Simulation summary

Mo(CO)6 on Si-terminated tetragonal MoSi2(112) by r2SCAN+rVV10//rev-vdW-DF2 (remark: the same calculation in rev-vdW-DF2 missed its lab check; some starts fell apart, so it may be short-lived) => ΔE_ads (negative for stable adsorption) -0.63 eV, reaction energy to form it from solid molybdenum and gaseous CH4, H2O and H2 12.54 eV
(21-33) twin boundary in TaN with the WC structure by DFT (PBEsol) (remark: not checked against measurements; a lower structure may exist) => grain boundary formation energy 3.261 J m-2
amorphous InGaZnO4 generated with a cooling rate of 270 K/ps, O atom (bonded to 1 In and 2 Ga; 2.20 Å from the defect) at an O vacancy (charge 0; the missing O was bonded to 2 In and 1 Ga; nearest metals In at 1.7 Å, In at 1.8 Å, Ga at 2.4 Å, Ga at 3.5 Å and In at 3.7 Å) by DFT (r2SCAN) (remark: not checked against measurements; a learned potential made the glass; includes a lasting rearrangement of the glass; with the core hole its sign may differ) => initial-state chemical shift of the O 1s binding energy from its mean in the defect-free film 0.43 eV, initial-state contribution to the O 1s binding energy shift, referenced to the same atom with no defect present 0.54 eV
Al-terminated γ-TiAl(110) with one Ti atom replaced by Sn at a depth of 1.3 Å, planes indexed using the cell with four atoms by RPBE on rescaled rev-vdW-DF2 geometries (remark: the same calculation in rev-vdW-DF2 missed its lab check on pure metals) => formation energy of substitutional Sn on the Ti site (relative to bulk solid α-Sn and Ti) 0.12 eV, energy of segregation from the corresponding site 4.2 Å deep to this site (negative if favorable) -0.81 eV
gas-phase dissociation Si(OH)(OtBu)3 → Si(OtBu)3 + OH by r2SCAN-D4//ωB97X-D3(BJ) (remark: not checked against measurements) => bond dissociation energy D_0 5.63 eV
a-InGaO (In:Ga = 1:1), O atom (bonded to 2 In and 1 Ga; 2.68 Å from the defect) at an O vacancy holding two H (charge 0; as two H on metals; the missing O was bonded to 1 In and 2 Ga; nearest metals Ga at 1.8 Å, In at 2.1 Å, Ga at 2.9 Å, Ga at 3.0 Å and Ga at 3.3 Å) by DFT (r2SCAN) (remark: such values missed their lab check; a learned potential made the glass; includes a lasting rearrangement of the glass) => ¹⁷O quadrupolar coupling constant C_Q 4.33 MHz, asymmetry ηQ of the quadrupole coupling tensor 0.23
splitting of surface-bound CH3NCH into surface-bound CH3N and CH on the Si-terminated (210) face of HfSi (b shortest, a longest) by rev-vdW-DF2 => C-N bond length in the transition state (breaking bond) 2.01 angstrom, modulus of the imaginary harmonic frequency of the transition structure on a rigid slab 522 1/cm, Bader charge on the adsorbate in the transition state (net) -2.02 e, ZPE correction to Ea,fwd -0.09 eV
the reaction C2H4* → CH2CH* + H* on Al/Ni-terminated NiAl(110) precovered with 6.4 Al(CH3) per nm², 0.94 nm² cell by RPBE//rev-vdW-DF2 (remark: not checked against measurements; the layer rearranges into a higher form than its reference, and a lower one may exist) => ΔE_rxn (species adsorbed separately) 1.77 eV
a-Si3N4 with 4.3 NH2/nm² and 4.3 NH/nm², reaction N-H* + Ru(tmm)(CO)3 → N-Ru(CO)3(tmm·H)* (Ru(tmm)(CO)3 = tricarbonyl(trimethylenemethane)ruthenium) at a full inhibitor layer of HCOOH (bound by HCOOH + NH2* → CHO2* + NH3; 4.3 per nm²), less one molecule per cell,, lateral cell area: 1.16 nm² by rev-vdW-DF2//r2SCAN+rVV10 (remark: not checked against measurements; its edge-sharing tetrahedra may be unusually reactive; one patch of a glass that a learned potential made; the slab has a lower form) => ΔEr for forming the adsorbed products from the non-interacting reactants 0.10 eV
regular network O atom close to the interface of amorphous HfO2 on amorphous In2O3, 6.5 Å into the amorphous In2O3 from interface 2, total charge +1, reaction: O-H → H on another O, sought towards the channel's middle by HISS (remark: one path at one site in one model; may include a change elsewhere in the stack; the start is hardly a minimum; not checked against measurements) => Ea (forward) 0.01 eV, energy of reaction (final minus initial state) -1.25 eV
elementary step cyclo[C(CCH)CHCH(O)CHCH]* → cyclo[C(CC)CHCH(O)CHCH]* + H* on the Ru(10-11) surface by optB88-vdW//rev-vdW-DF2 (remark: not checked against measurements) => ΔE_rxn (species adsorbed separately) -0.04 eV
Si–O bond cleavage in Si(OSiH3)F2-OSiH3 (a cluster model of SiO2) by H2PO4⁻ in aqueous solution, extra explicit waters: 3, etchant: 1 M, mechanism: associative by ωB97M-V/SMD//B3LYP-D4 (remark: this method missed its lab check) => relative Gibbs energy of the pre-reactive complex (25 °C, separated reactants as zero) 21.5 kJ/mol, relative free energy ΔG of the adduct IM1 at 25 °C (separated reactants taken as zero) 2.0 kJ/mol, relative free energy of TS2 at 25 °C (Si-O bond formation, separated reactants taken as zero) 30.6 kJ/mol, Gibbs free energy of the second intermediate (adduct) relative to the separated reactants at 25 °C 16.2 kJ/mol, ΔG(separated reactants → adduct IM3) at 25 °C 36.2 kJ/mol, ΔG(INT4) vs. separated reactants (adduct, 25 °C) 32.3 kJ/mol
gas-phase dissociation SnH2(tBu) → SnH(tBu) + H by CCSD(T)//ωB97X-D3(BJ) (remark: not checked against measurements) => bond dissociation energy D_0 2.03 eV
gas-phase reaction GaHI2 → GaHI + I by ωB97M(2)//PBE0-D3(BJ) (remark: not checked against measurements) => bond dissociation enthalpy, ΔH_298 297.2 kJ/mol
S at the Σ9 (111)/(-1-15)[1-10] asymmetric tilt grain boundary in fcc Cu, substituting for Cu, 3.01 solute atoms per nm² by LAK + Landauer transport (remark: the same calculation in r2SCAN missed its lab check on pure metals' clean boundaries; a lower structure may exist; may not be converged) => excess specific resistance relative to the clean boundary 0.237 fΩ m², specific resistance 0.383 fΩ m², ⟨R⟩ for electrons impinging from the (111) grain 29.6 %, ⟨R⟩ for electrons impinging from the (-1-15) grain 30.4 %, Landauer G/A 0.7842 ×10¹⁵ S/m²
the gas-phase dissociative ionization e⁻ + RhH → Rh⁺ + H + 2 e⁻ by PBE0-D3(BJ)//ωB97X-D3(BJ) (remark: not checked against measurements; an atom's spin-orbit lowering may be too small) => thermochemical threshold Eth(0 K) 10.33 eV
clean Cu(111) vs. amorphous SiO2 with 4.1 OH/nm², initial uptake of HfCl4 after the inhibitor trichloro(propyl)silane (100 Pa; a full layer wherever it stays), gas-phase precursor at a pressure of 10 Pa by transition-state theory on optB88-vdW//r2SCAN+rVV10 (no better than guessing on published processes) (remark: r2SCAN+rVV10 missed its lab check on sticking probabilities; first steps on ideal surfaces, not a film's selectivity; one patch of a glass that a learned potential made; the limits are for a further step that takes 1 s or no time; the slab has a lower form; this approach missed its lab check on selectivity) => lower limit of log_10[R_uptake(Cu(111))/R_uptake(SiO2)] at 150 °C -8.1, lower limit of log_10[R_uptake(Cu(111))/R_uptake(SiO2)] at 250 °C -9.6, lower limit of log_10[R_uptake(Cu(111))/R_uptake(SiO2)] at 350 °C -10.5, upper bound of log_10(r_Cu(111)/r_SiO2), r = uptake rate, at 150 °C 0.0, upper bound of log_10(r_Cu(111)/r_SiO2), r = uptake rate, at 250 °C 0.0, upper bound of log_10(r_Cu(111)/r_SiO2), r = uptake rate, at 350 °C 0.0
4H-silicon carbide in P63mc, Cl at the C position, hexagonal C site, spin moment 0 μB in charge state +1 and 1 μB in charge state 0 by HISS (remark: the spin is unsure; such values missed their lab check) => reorganization energy in charge state +1, from the optimized geometry of charge state 0 0.81 eV, SHR in charge state +1, from the geometry of charge state 0 14, effective mode energy in charge state +1, one-dimensional +1/0 configuration coordinate 53 meV, reorganization energy in charge state 0, from the optimized geometry of charge state +1 0.68 eV, SHR in charge state 0, from the geometry of charge state +1 12, effective mode energy in charge state 0, one-dimensional +1/0 configuration coordinate 51 meV
InP in F-43m, under a constant hydrostatic pressure of 4 GPa, in tension along [100], other stresses relaxed, stress and strain counted from the hydrostatic state by DFT (r2SCAN) (remark: past the first instability in r2SCAN) => lowest vibrational frequency of a small supercell strained 27.5% in tension (rigid translations removed, imaginary shown as negative) 1.53 THz, lowest vibrational frequency of a small supercell strained 30% in tension (rigid translations removed, imaginary shown as negative) 1.47 THz
elementary step RhHF5* + H* → RhF5* + H2* on Rh(111) by harmonic transition-state theory on rev-vdW-DF2 (remark: this method missed its lab check on barriers; only an estimate, as no saddle converged) => common logarithm of the rate constant of the forward reaction in s⁻¹ per site, at 200 °C and unit coverages 7.1, common logarithm of the rate constant of the forward reaction in s⁻¹ per site, at 300 °C and unit coverages 8.2, common logarithm of the rate constant of the forward reaction in s⁻¹ per site, at 400 °C and unit coverages 8.9, 300 °C reverse rate constant per site at unit coverages, log10(k/s⁻¹) 4.3
O occupying an interstitial site at the coincidence boundary between Al3Sc(111) and Ti-terminated TiN(111), interfacial solute density of one atom per 0.87 nm², 1:4 surface cells in coincidence at 0°, TiN side strained by -3.4% and -3.4% by DFT (r2SCAN) (remark: this method missed its lab check; an idealized interface, with no sites tried inside the TiN; the conductor would break within itself first) => solute-induced change in the work of separation per solute atom in the Rice-Wang model, solute on the Al3Sc side after fracture (negative = embrittling) -1.16 eV, shift in the work of separation per unit interface area due to segregation, for cleavage leaving the solute on Al3Sc -0.21 J m-2
Mo_Co in CoAl(110) (Al/Co-terminated, site depth 2.1 Å) by rev-vdW-DF2 => vertical position of Mo above the clean surface's outermost atoms -1.68 angstrom, off-site displacement of Mo 0.46 angstrom, distance between Mo and the closest Co atom 2.38 angstrom, distance between Mo and the closest Al atom 2.61 angstrom, Bader charge on Mo -0.75 e, maximum host-atom displacement Δr_max 0.47 angstrom
the fcc Cu(111) / Ti-terminated Mn5Si3-type Ti5Si3(10-10) junction, listed from the bottom up, matched at 20:3 surface cells, strained by up to 1.8%, each crystal's close-packed rows turned from the last one's by 3° by LDA + Landauer transport (remark: the same calculation in r2SCAN missed its lab check on sharp joins of pure metals; an idealized interface; its magnetic state is unsure) => specific resistance 3.09 fΩ m², average electron reflection coefficient, incident from the bottom Cu 82.7 %, mean electron reflection probability, upper Ti5Si3 side 36.4 %, Landauer G/A 0.1924 ×10¹⁵ S/m²
near-interfacial nitrogen vacancy in the Si3N4/Si(001) system, at a depth of 0.1 Å in the Si from interface 1 by TASK (remark: one site in one model; the same calculation in HSE06 missed its lab check) => ε(+1/0) − E_VBM, Si 0.07 eV, ε(0/-1) − E_VBM, Si 0.51 eV